With rev-vdW-DF2, we obtain for CH₃CO adsorbed on the Ru(10-11) surface a minimum bond length from adsorbed-species carbon to surface ruthenium of 2.10 Å, a minimum bond length from adsorbed-species oxygen to surface ruthenium of 2.08 Å, an adsorbate C–H bond length of 1.10 Å, an intra-adsorbate C–C bond length of 1.51 Å and an adsorbate C–O bond length of 1.39 Å.